Simulation summary

Q: What does r2SCAN give for Mg at the Σ11 (113)[1-10] symmetric tilt grain boundary in fcc Rh (substituting on the most compressed Rh site, one solute atom per 0.84 nm²) (remark: this method missed its lab check)?
A: The energy of the segregated solute minus that of the solute on a substitutional site in bulk Rh is 0.00 eV.